First-principles data

AlCoRbF6 (space group Imma)
functional: PBE+U
average volume per atom: 15 Å³/atom

titanium monoaluminide (space group R-3m)
functional: PBE
average volume per atom: 17 Å³/atom

T1-phase sodium metaniobate (space group Cmcm)
functional: MS2
remark: doubtful
hole eff. mass (directional harmonic avg.): 1.802 m_0

La2FeVO6 (space group P4/mmm)
functional: MACE-MPA-0 (machine-learned potential)
lowest optical phonon frequency at Γ (imaginary shown as negative): -96.89 cm^-1

CoK2I4 (space group P21/m), +1.6% biaxial strain parallel to (001), zero out-of-plane strain
functional: PBEsol
remark: doubtful
average electron effective mass: 2.51 m_0

demicheleite-(Br) (bismuth thiobromide) (space group Pnma), +3.6% axial strain along [010] at fixed cross-section
functional: r2SCAN+D3(BJ)
remark: doubtful
hole eff. mass (directional harmonic avg.): 1.232 m_0

ferruccite (sodium fluoborate) (space group Cmcm)
functional: GW (G₀W₀@PBEsol)
theoretical energy band gap: 12.6 eV

ZrSiGe2 (space group P3m1)
functional: r2SCAN
Fermi-level density of states: 0.122 states/eV per atom

Ag2SeP (space group R-3m)
functional: PBEsol
a: 3.787 Å
lattice parameter c: 17.69 Å
crystal density: 7.385 g/cm³
⟨d_NN⟩: 2.604 Å

hexagonal gallium mononitride, (10-10) biaxial strain, ε = +2.4%
functional: LDA
strain energy E_s: 16.05 meV per atom
⟨σ_∥⟩ (tension positive): 9.185 GPa

FePt2 (space group P-3m1), on the lattice of FeCo2
functional: MS2
density of states N(E) averaged over approximately E_F ± 0.2 eV: 0.740 states/eV per atom
average Fermi velocity: 5.658 10⁵ m/s
spin polarization near the Fermi level: 6.90 %
maximum site-projected spin moment: 2.626 μB

SnCuAg2 (space group Pmm2), +0.5% uniaxial strain parallel to [001]
functional: PET-OMat-S (machine-learned potential)
strain energy E_s: 0.090 meV per atom
uniaxial normal stress (compression negative): 0.154 GPa

LuLaF6 (space group P2/m), +2.4% axial strain along [010] at fixed cross-section
functional: PBE
remark: doubtful
strain energy E_s: 2.676 meV per atom

FeMn5Ge2 (space group Amm2)
functional: r2SCAN
formation enthalpy: -0.1 eV/atom

BAlAsBi (space group P3m1)
functional: PET-OMat-S (machine-learned potential)
average volume per atom: 21 Å³/atom

Y2C3 (space group I-43d), +1.5% biaxial strain in the (001) plane
functional: SevenNet-0 (machine-learned potential)
strain energy E_s: 4.395 meV per atom
⟨σ_∥⟩ (tension positive): 3.297 GPa

ZnCd2SSe2 (space group Cm), (100) biaxial strain, ε = -1%
functional: HSE06@PBE
remark: doubtful: the k-mesh, or the interpolation on it, may be too coarse
theoretical direct gap E_g,dir: 1.638 eV

RuSrBaO4 (space group I4mm), (001) biaxial strain, ε = -3%
functional: PBEsol
a: 3.769 Å
lattice parameter c: 13.34 Å
crystal density: 6.839 g/cm³
⟨d_NN⟩: 2.151 Å
minimum first-shell coordination distance d_min of Sr: 2.614 Å
longest center-to-vertex distance in the Sr coordination polyhedron: 2.669 Å

L12 Ru3Nb, at a pressure of 10 GPa
functional: rVV10
average volume per atom: 15 Å³/atom

insizwaite (platinum dibismuthide)
functional: PET-MAD-S 1.6 (machine-learned potential)
formation enthalpy: -0.3 eV/atom

Mn2Ni2N (space group Cmmm), at 12 GPa
functional: WC
theoretical energy band gap: 0.0 eV

ordered Ta0.5Nb0.5As0.5P0.5 (space group Imm2)
functional: PBE
density of states N(E) averaged over approximately E_F ± 0.2 eV: 0.150 states/eV per atom
average Fermi velocity: 3.470 10⁵ m/s

PtCr3AsP (space group Pmc21)
functional: PBE
average volume per atom: 14 Å³/atom

WS3 (space group P4/nmm)
functional: optB88-vdW
average volume per atom: 29 Å³/atom